Calculated properties

| Compound | Symmetry | System | Method | Work function Φ [eV] |
|---|---|---|---|---|
| Ba₂Ir₂Ga₂B(2 0 1̄) | C2/m, #12 | top layer Ga, then Ir | r²SCAN | 3.74 |
| TaWB(0 1 0) | Cmcm, #63 | top layer B, then Ta | r²SCAN | 5.08 |
| Nb₇B₆C₃(0 0 1) | Cmmm, #65 | top layer Nb₂B₆C, then Nb₅C₂ | r²SCAN | 4.40 |
| PdAl2 | Fm-3m | (111) surface, ending in Al over Pd | r²SCAN | 4.13 |
| Ag₃Sn(0 1 1) | Imm2, #44 | top layer Ag, then Ag and Ag | r²SCAN | 4.37 |
| PrAlGe(0 0 1) | I4₁md, #109 | top layer Al, then Pr | r²SCAN | 4.47 |
| Y₃RuPd₂(1 0 0) | P4/mmm, #123 | top layer 3 Y, then RuPd₂ | r²SCAN | 3.25 |
| Sc₂MgO(101̄1) | R3̄m, #166 | top layer Sc, then O | r²SCAN | 3.18 |
| Gd₄Ru₆O₁₉(2 1 1) | I23, #197 | top layer O, then RuO, 2 O (out of 3 O) and O | r²SCAN | 5.90 |
| SmRuSi | P4/nmm | (103) surface, ending in Si (out of RuSi) over Sm, Ru (out of RuSi) and RuSi | r²SCAN | 3.28 |
| CePtAl₄Ge₂(101̄1) | R3̄m, #166 | top layer Al, then Ge | r²SCAN | 4.75 |
| HgGa₄Sb₄Te(0001) | R3m, #160 | top layer a half layer of Hg, then Sb | r²SCAN+rVV10 | 4.58 |
| SrMn₇O₁₂(1 0 0) | Im3̄, #204 | top layer 4 O, then 4 Mn | r²SCAN | 5.87 |
| RhIn₂(1 1 1) | P4/mmm, #123 | top layer RhIn₂, then RhIn₂ | r²SCAN | 4.44 |
| YScCu(0 0 1) | Pnma, #62 | top layer Y, then Cu | r²SCAN | 2.69 |
| Y4Co4Ga | C2/m | (001) surface, ending in half a plane of Ga over Co | r²SCAN | 3.78 |